{"formula": "Al at the Rh/β-Si₃N₄ coincidence phase boundary, (111) plane of Rh against (0001) plane of β-Si₃N₄", "case": "one solute atom per 1.56 nm², matched at 25:3 surface cells, rotated by 30°, Si3N4 strained by 2% and 2%", "xc": "r2SCAN", "remark": "not checked against measurements; an idealized interface, with no sites tried inside the Si3N4; the host has moments that may be an artifact", "ΔE_seg (free surface) for a solute moving from a bulk Rh substitutional site onto the Rh fracture surface, negative if bound [eV]": -0.31}
{"formula": "magnesium at the coincidence-lattice interface of rhodium (111) with the oxygen-terminated (0001) face of α-quartz SiO₂", "case": "one solute atom per 0.81 nm², matched at 13:4 surface cells, rotated by 13.9°, SiO2 strained by -1.5% and -1.5%", "xc": "r2SCAN", "remark": "not checked against measurements; an idealized interface, with no sites tried inside the SiO2; a lower, rearranged form isn't counted; the host has moments that may be an artifact; the fracture surfaces are metastable; the bare oxygen-rich face may have a lower form", "ΔE_seg (free surface) for a solute moving from a bulk Rh substitutional site onto the Rh fracture surface, negative if bound [eV]": -1.52}
{"formula": "Si at the Σ5 (001) twist grain boundary in fcc Rh", "case": "one solute atom per 0.72 nm²", "xc": "r2SCAN", "remark": "not checked against measurements", "surface segregation energy from a substitutional site in bulk Rh, solute left at its as-cleaved site (negative if bound) [eV]": -0.53}
{"formula": "Cl at the Rh(111)/bcc Ta(110) coincidence interface", "case": "one solute atom per 0.75 nm², matched at 6:5 surface cells, rotated by 19.5°, Ta strained by -0.4% and -2.4%", "xc": "r2SCAN", "remark": "not checked against measurements; an idealized interface, with no sites tried inside the Ta; the host has moments that may be an artifact; the conductor would break within itself first", "impurity segregation energy at the cleaved Ta surface with respect to a substitutional site in the Rh bulk (negative values favour segregation) [eV]": -6.20}
{"formula": "F at the Rh(111)/TaN(0001) coincidence interface with N-terminated WC-type TaN", "case": "one solute atom per 1.00 nm², matched at 16:13 surface cells, rotated by 13.9°, TaN strained by 1.5% and 1.5%", "xc": "r2SCAN", "remark": "not checked against measurements; an idealized interface, with no sites tried inside the TaN; the fracture surfaces are metastable; the host has moments that may be an artifact", "ΔE_seg (free surface) for a solute moving from a bulk Rh substitutional site onto the Rh fracture surface, negative if bound [eV]": -3.73}
{"formula": "interfacial Ni in the Rh(111)/Ti-TiN(111) coincidence interface (Ti-terminated TiN)", "case": "one solute atom per 1.00 nm², matched at 16:13 surface cells, rotated by 13.9°, TiN strained by -0.4% and -0.4%", "xc": "r2SCAN", "remark": "not checked against measurements; an idealized interface, with no sites tried inside the TiN; the conductor would break within itself first", "ΔE_seg (free surface) for a solute moving from a bulk Rh substitutional site onto the Rh fracture surface, negative if bound [eV]": -0.20}